DFT results

Calculations on the (110) surface of WPd8 (I4/mmm) (11.6 Å film) with r2SCAN yield a surface energy of 1.6 J/m².
With SevenNet-l3i5+D3(BJ) (machine-learned potential), we obtain for CsLiTeBr2Cl4 (C2) a shear modulus (Hill average) of 3.85 GPa, a Young's modulus (Hill average) of 10.46 GPa, a highest zone-centre vibration of the computed cell of 318.0 cm⁻¹, an energy of mixing from CsLiTeCl6 and CsLiTeBr6 in the P312 structure of -8.556 meV/atom, a Poisson's ratio (Hill average) of 0.357 and a longitudinal speed of sound in a polycrystal of 2.367 km/s.
With r2SCAN, we obtain for Co2Pd4Ni5 (#12) a volume of 12 Å³ per atom.
Calculations on a (11-20) slab of SrHOCl (#186) (6.2 Å film) with HISS yield a calculated band gap of 6.3 eV.
Calculations on a neutral Mg vacancy in MgZrGa6 (P4/mmm) (32-atom cell, from the pure elements) with LDA (remark: doubtful: it includes the strain energy of another functional's geometry) yield a formation energy of 0.5 eV.
Calculations on a slab model of the (100) surface of Ba3Al2GeSi (about 11 Å thick (on the ordered crystal's own axes)) with PBEsol yield a density of states within about 0.2 eV of the Fermi level of 0.960 states/eV per atom.
Calculations on Ga5NAs4 (#44) with HSE06 yield a density of states within about 0.4 eV of the Fermi level of 0.011 states/eV per atom.
With HSE06, we obtain for WCr4 (I4/m) a density of states within about 0.4 eV of the Fermi level of 0.433 states/eV per atom.
With PBEsol, we obtain for a slab model of the (100) surface of ordered Sc0.2In0.8N (about 7 Å thick ({310} on the underlying cubic axes), with Ga for the outermost In) a work function of 5.1 eV.
With r2SCAN, we obtain for PbCdZn2Se4 (I-4) a volume of 28 Å³ per atom.
With HSE06, we obtain for a Si dopant on a P site in LiBaPO4 (lithium barium phosphate) (#9) (1 in 6) a lattice constant a of 5.221 Å, a lattice constant b of 8.869 Å, a lattice constant c of 8.608 Å, a mean distance from the doped site to its 4 nearest neighbours of 1.620 Å and a change in volume per atom of 0.762 %.
Calculations on ordered Fe2Co3Al0.5Ga0.5 (#12) with OFR2 (remark: doubtful: it includes the strain energy of another functional's geometry) yield an energy of mixing from Fe2Co3Al and Fe2Co3Ga in the Cmmm structure of 0.038 meV/atom.
With r2SCAN, we obtain for a Ge dopant on an Al site in MgCu2-type ScAl2 (1 in 16) a substitution energy of 0.0 eV.
With HISS, we obtain for a neutral Ra vacancy in Ra2LaOsO6 (#225) (30-atom cell) (remark: not the ground state) a calculated gap between filled and empty levels of 0.675 eV, a net spin moment of the cell of 7 μB and a largest spin moment on one atom of 1.761 μB.
With PET-OMat-S (machine-learned potential), we obtain for a (110) slab of Fe2Pd3Au (#123) (3.9 Å film) a surface energy of 1.6 J/m².
Calculations on a Sc dopant on a Mo site (site 2 of 4) in ordered MoS0.25Se0.25Te1.5 (#1) (1 in 16) with rVV10 (remark: doubtful: it relaxed to a cell whose proportions differ from the given one's by over 8%) yield a substitution energy of -1.6 eV.
With B1WC, we obtain for neutral antisite As on the In sublattice (next to 2 As and 2 P) in ordered In0.5Al0.5P0.5As0.5 (#25) (32-atom cell) a calculated widest gap near the Fermi level of 0.869 eV and a calculated gap between filled and empty levels of 0.869 eV.
With HSE06, we obtain for the (010) surface of InAl3P3As (Cm) (9.9 Å film) an ionization energy of 6.0 eV.
With rev-vdW-DF2, we obtain for a 2D sheet of PdSeICl (#2) (1 layer) a formation energy of -0.4 eV per atom.
Calculations on a sheet of Hf3SSe2Te3 with HSE12 yield an ionization energy of 4.9 eV.
Calculations on the (010) surface of CsBiN (C2/m) (8.1 Å film) with r2SCAN+SOC (remark: doubtful: the cell, or its vacuum, may be too small for this result) yield a surface energy of 0.2 J/m².
With PBEsol, we obtain for SrNiRuGe2 (#22) (remark: doubtful: it relaxed to a cell whose proportions differ from the given one's by over 8%) a density of states within about 0.4 eV of the Fermi level of 0.452 states/eV per atom and an energy of mixing from SrRu2Ge2 and SrNi2Ge2 in the I4/mmm structure of -1.798 meV/atom.
Calculations on neutral antisite Pt on the Ca sublattice in CaPt2O4 (#131) (28-atom cell, from the pure elements) with PBEsol yield a formation energy of 7.5 eV.
Calculations on a Br dopant on a S site (site 3 of 4) in TaReS4 (#2) (1 in 24) with optB88-vdW (remark: doubtful: it includes the strain energy of another functional's geometry) yield a substitution energy of 0.1 eV.
Calculations on Ti substituting for Hf (3-fold site) in Hf4CrN3 (P63/mmc) (4.17% Ti) with PBEsol+DMFT yield a largest lasting moment of a d shell in the paramagnet of 3.313 μB and a largest instantaneous moment of a d shell of 3.645 μB.
With r2SCAN+D3(BJ)-ATM+SOC, we obtain for a (110) slab of WPt4 (#87) (8.8 Å film) (remark: doubtful: it includes the strain energy of another functional's geometry) a surface energy of 2.6 J/m².
Calculations on Cr2Al3 (#213) with SevenNet-0 (machine-learned potential) yield a formation energy of -0.2 eV per atom. Measurements on Cr0.4Al0.6 (alloy) find a formation enthalpy of -3.6 kcal/mol.
Calculations on ordered Sn0.5Si1.5GeC (#42) with SG4 yield a density of states within about 0.4 eV of the Fermi level of 0.255 states/eV per atom.
Calculations on a (100) slab of LaPdGeP (#129) (8.3 Å film) with r2SCAN+SOC yield a density of states within about 0.2 eV of the Fermi level of 0.424 states/eV per atom.
Calculations on a (10-11) slab of Hf2S (dihafnium sulfide) (#194) (11.2 Å film) with PBEsol yield a surface energy of 2.0 J/m².
With HSE06, we obtain for a (100) slab of Ba2As (#139) (4.9 Å film) a work function of 2.2 eV.
With PBEsol, we obtain for a (11-20) slab of Al2BP2As (#156) (3.7 Å film) a surface energy of 0.7 J/m².